{"compound": "orthorhombic Hf₀.₅Zr₀.₅O₂(100)/amorphous SiO₂ stack", "system": "Hf atom (bonded to 7 O at 2.02 to 2.50 Å and 1 Cl at 2.52 Å; bonded to the added Cl; 0.7 Å into the orthorhombic Hf0.5Zr0.5O2 from the interface) at an O vacancy with added Cl (charge +1; 0.6 Å into the orthorhombic Hf0.5Zr0.5O2 from the interface) in a stack", "method": "PBEsol ΔSCF on HSE06 geometries", "remark": "atoms' shifts narrowly missed their lab check; one small model of the interface; the alloy is an ordered stand-in; the frozen core made Hf's shifts 21% too large in test molecules", "hafnium 4f binding-energy shift relative to the mean line inside defect-free orthorhombic Hf₀.₅Zr₀.₅O₂ [eV]": 0.80, "initial-state term of the Hf 4f binding-energy shift relative to the average line in the orthorhombic Hf₀.₅Zr₀.₅O₂ without the defect [eV]": 0.75, "total minus initial-state Hf 4f binding-energy shift, both referenced to the average inside orthorhombic Hf₀.₅Zr₀.₅O₂ without the defect [eV]": 0.05}
{"compound": "a-HfO₂/a-InGaZn₄O₇ stack", "system": "Hf atom (bonded to 5 O at 1.98 to 2.05 Å; 2.9 Å from the defect's centre; 1.2 Å into the amorphous HfO2 from the interface) at an O vacancy with added 2 H (charge +4; 1.0 Å into the amorphous InGaZn4O7 from the interface) in a stack", "method": "PBEsol ΔSCF on HSE06 geometries", "remark": "atoms' shifts narrowly missed their lab check; one small model of the interface; includes a wider rearrangement of the stack; the passivant doesn't stay bonded at the defect; the frozen core made Hf's shifts 21% too large in test molecules", "Hf 4f core-level shift relative to the same atom in the defect-free structure [eV]": 0.12, "Hf 4f core-level shift in the initial-state approximation, with respect to the same atom in the absence of the defect [eV]": 0.05, "final-state (screening) contribution to the Hf 4f binding energy shift relative to the same atom in the defect-free structure [eV]": 0.07}
{"compound": "HfO2/SiO2 on Si(110)", "system": "Hf atom (bonded to 6 O at 1.97 to 2.53 Å; 1.9 Å from the defect's centre; 1.1 Å into the amorphous HfO2 from the SiO2/HfO2 interface nearest the channel's upper face) at an O vacancy (charge 0; 0.9 Å into the amorphous HfO2 from the SiO2/HfO2 interface nearest the channel's upper face) in a stack", "method": "PBEsol ΔSCF on HSE06 geometries", "remark": "atoms' shifts narrowly missed their lab check; one small model of the interface; a final state kept from drawing electrons into an empty level; the frozen core made Hf's shifts 21% too large in test molecules", "Hf 4f core-level shift with respect to the mean binding energy in the interior of a-HfO₂ without the defect [eV]": -0.38, "ΔE_init(Hf 4f) relative to the mean binding energy inside defect-free a-HfO₂ [eV]": -0.09, "final-state contribution to the Hf 4f core-level shift relative to the mean line inside defect-free amorphous HfO₂ [eV]": -0.29}
{"compound": "a-HfO₂/a-InGaZnO₄ stack", "system": "Hf atom (bonded to 7 O at 1.93 to 2.40 Å; bonded to the added O; 3.9 Å into the amorphous HfO2 from the interface) at interstitial O (charge +1; spin moment 1 μB; 4.2 Å into the amorphous HfO2 from the interface) in a stack", "method": "r2SCAN ΔSCF on HSE06 geometries", "remark": "atoms' shifts narrowly missed their lab check; one small model of the interface; the mean of any spin-split line; includes a wider rearrangement of the stack; atoms move off their sites; the frozen core made Hf's shifts 21% too large in test molecules", "Hf 4f core-level shift relative to the same atom in the defect-free structure [eV]": -0.29}
{"compound": "monoclinic HfO₂(001) sandwiched between Ti₃AlC(001) electrodes", "system": "Hf atom (bonded to 1 H at 2.01 Å and 5 O at 2.04 to 2.37 Å; bonded to the added H; 2.9 Å into the monoclinic HfO2(001) from the electrode's outer plane) at H on O's site (1.6 Å into the monoclinic HfO2(001) from the electrode's outer plane) in a stack", "method": "PBEsol ΔSCF on r2SCAN geometries", "remark": "atoms' shifts narrowly missed their lab check; one small model of the interface; the stack's own moments are left out; without the defect, a final state screened by an electron from the metal, up to 1 eV under the poorly screened one; a final state screened by an electron from the metal, up to 1 eV under the poorly screened one; the frozen core made Hf's shifts 21% too large in test molecules", "Hf 4f core-level shift relative to the same atom in the defect-free structure [eV]": -0.50, "Hf 4f core-level shift in the initial-state approximation, with respect to the same atom in the absence of the defect [eV]": -0.06, "final-state (screening) contribution to the Hf 4f binding energy shift relative to the same atom in the defect-free structure [eV]": -0.44}
{"compound": "a-HfO₂/a-Al₂O₃ stack", "system": "Hf atom (bonded to 1 H at 1.90 Å and 7 O at 2.00 to 2.73 Å; bonded to the added H; 1.1 Å into the amorphous HfO2 from the interface) at interstitial H (charge -1; 0.2 Å into the amorphous HfO2 from the interface) in a stack", "method": "r2SCAN ΔSCF on HSE06 geometries", "remark": "atoms' shifts narrowly missed their lab check; one small model of the interface; includes a wider rearrangement of the stack; the frozen core made Hf's shifts 21% too large in test molecules", "Hf 4f core-level shift with respect to the mean binding energy in the interior of a-HfO₂ without the defect [eV]": -0.18}
{"compound": "hexagonal La2O3", "space_group": "P-3m1", "system": "Hf on La's site next to N on O's site, charge 0, on the O site with 4 La at 2.37 to 2.45 Å, atom: Hf with 1 N at 1.96 Å and 3 O at 2.02 Å, part of the defect", "method": "HSE06 ΔSCF on r2SCAN geometries", "remark": "such values missed their lab check, which had only other elements; the frozen core may make Hf's shifts 10 to 20% too large", "Hf 4f BE shift referenced to the hafnium-on-lanthanum defect with charge +1 [eV]": -0.71}
{"compound": "o-phase Hf₀.₅Zr₀.₅O₂ with W(001) top and bottom electrodes", "system": "Hf atom (bonded to 5 O at 2.10 to 2.23 Å, 1 F at 2.17 Å and 1 W at 3.74 Å; bonded to the added F; 2.6 Å into the orthorhombic Hf0.5Zr0.5O2 from the electrode's outer plane that the polarization points towards) at F on O's site (2.1 Å into the orthorhombic Hf0.5Zr0.5O2 from the electrode's outer plane that the polarization points towards) in a stack", "method": "LAK ΔSCF on r2SCAN geometries", "remark": "atoms' shifts narrowly missed their lab check; one small model of the interface; without the defect, a final state screened by an electron from the metal, up to 1 eV under the poorly screened one; a final state screened by an electron from the metal, up to 1 eV under the poorly screened one; the frozen core made Hf's shifts 21% too large in test molecules", "Hf 4f core-level shift relative to the same atom in the defect-free structure [eV]": 0.12}
{"compound": "ordered Hf₀.₅Zr₀.₅O₂", "space_group": "Pc", "system": "tantalum–hydrogen complex (Ta_Hf–Hᵢ), polar orthorhombic phase, Hf and Zr in alternate (001) planes, charge -2, atom: Hf with 7 O at 2.07 to 2.33 Å and 1 H at 2.11 Å, 2.1 Å from the defect", "method": "r2SCAN ΔSCF", "remark": "such values missed their lab check, which had only other elements; the frozen core may make Hf's shifts 10 to 20% too large", "ΔEB(Hf 4f) relative to the perfect crystal [eV]": -0.69, "initial-state component of the hafnium 4f XPS chemical shift, referenced to the defect-free host [eV]": -0.29, "final-state contribution to the Hf 4f core-level shift relative to the perfect crystal [eV]": -0.40}
{"compound": "m-HfO₂(010) clad between Pt(111) electrode layers", "system": "Hf atom (bonded to 6 O at 1.98 to 2.69 Å and 1 F at 2.13 Å; bonded to the added F; 3.0 Å into the monoclinic HfO2(010) from the electrode's outer plane) at interstitial F (1.9 Å into the monoclinic HfO2(010) from the electrode's outer plane) in a stack", "method": "LAK ΔSCF on r2SCAN geometries", "remark": "atoms' shifts narrowly missed their lab check; one small model of the interface; the shift's zero is unsure by a few tenths of an eV; the frozen core made Hf's shifts 21% too large in test molecules", "ΔEB(Hf 4f) with respect to the mean EB 3 to 5.5 Å from the metal in monoclinic HfO₂(010) without the defect [eV]": -0.17}
{"compound": "orthorhombic HfO₂(100)/amorphous SiO₂ stack", "system": "Hf atom (bonded to 7 O at 2.00 to 2.30 Å; 3.0 Å from the defect's centre; 1.1 Å into the orthorhombic HfO2 from the interface) at interstitial H (charge +1; 1.4 Å into the amorphous SiO2 from the interface) in a stack", "method": "r2SCAN ΔSCF on HSE06 geometries", "remark": "atoms' shifts narrowly missed their lab check; one small model of the interface; the frozen core made Hf's shifts 21% too large in test molecules", "Hf 4f core-level shift relative to the same atom in the defect-free structure [eV]": 0.61}
{"compound": "monoclinic ZrO₂", "system": "hafnium–nitrogen complex (Hf_Zr–N_O), charge -1, on the O site with 4 Zr at 2.15 to 2.27 Å, atom: Hf with 6 O at 2.07 to 2.27 Å and 1 N at 2.18 Å, part of the defect", "method": "PBEsol ΔSCF on r2SCAN geometries", "remark": "such values missed their lab check, which had only other elements; the frozen core may make Hf's shifts 10 to 20% too large", "Hf 4f BE shift referenced to the hafnium-on-zirconium defect with charge 0 [eV]": -0.42}